WC in P-6m2, hexagonal, Bi solute, rich limits set by the pure elements or spontaneous vacancies, ignoring other compounds by PBEsol on r2SCAN geometries (remark: the same calculation in r2SCAN missed its lab check) → Q (V_W mechanism, equilibrium, W-rich, from the most stable site) 10.04 eV, W-rich equilibrium activation enthalpy of diffusion via V_C, with its most stable site as the zero of energy 8.75 eV, C-rich equilibrium activation enthalpy of diffusion via V_W, with its most stable site as the zero of energy 9.55 eV, Q (V_C mechanism, equilibrium, C-rich, from the most stable site) 10.22 eV
W2C in P-31m, trigonal, Rh solute, rich limits set by the pure elements or spontaneous vacancies, ignoring other compounds by r2SCAN meta-GGA (remark: this method missed its lab check) → Q (V_W mechanism, equilibrium, W-rich, from the most stable site) 4.08 eV, C-rich equilibrium activation enthalpy of diffusion via V_W, with its most stable site as the zero of energy 4.04 eV